First-principles data

WC run on RhCu5 [Pm] finished: theoretical E_gap = 0.0 eV
HSEsol run on La6RhCo2 [P-31m], (11-20) surface, 13.9 Å film finished: theoretical E_gap = 0.0 eV
DFT-LDA run on Ta4Te5S3 [Pm, no. 6] finished: theoretical E_gap = 0.0 eV
rVV10 run on C2N2H5Cl [Cmc21, no. 36], freestanding sheet, 1L nanosheet finished: theoretical E_gap = 4.8 eV
r²SCAN run on In2Te(001) slab [C2/m, no. 12], 6.2 Å slab finished: theoretical E_gap = 0.0 eV
r2SCAN+SOC run on β-Nb2C finished: theoretical E_gap = 0.0 eV; vs measured: NbC0.5 (alloy, orthorhombic): band gap = 0 eV (a metal, no gap)
HSE06+D3 run on orange HgI2 [I41/amd, no. 141] finished: theoretical E_gap = 2.2 eV; vs measured: HgI2 (P42/nmc): band gap = 2.13 eV (300 K)
HSE run on MoVNb2(110) slab [Fm-3m, no. 225], 6.7 Å slab finished: theoretical E_gap = 0.0 eV